crystal; space group; case; theory; calculated energy band gap [eV]
TiZr2O6; P-3m1, no. 164; lattice parameters set to HfZr2O6 values; r²SCAN; 2.22